First-principles data

We ran ωB97X-D3(BJ) on the vapor-phase conversion of RuHCl$_3$ and AlH$_3$ into RuH$_2$Cl$_2$ and AlH$_2$Cl by exchange of ligands (remark: a ground state's spin is unsure) and found that its distance between the Ru and Cl atoms of the reacting bond in the first reactant is 2.16 Å, its Mayer bond order of the reacting Ru-Cl bond in the first reactant is 1.07 and its Ru partial charge in the first reactant (Hirshfeld scheme) is 0.44 e.

We ran ωB97X-D3(BJ) on the gas-phase formation of RuHCl3 and SiHCl3 from RuCl4 and SiH2Cl2 via ligand exchange (remark: a ground state's spin is unsure) and found that its distance between the Ru and Cl atoms of the reacting bond in the first reactant is 2.16 Å, its Mayer bond order of the reacting Ru-Cl bond in the first reactant is 1.10 and its Ru partial charge in the first reactant (Hirshfeld scheme) is 0.51 e.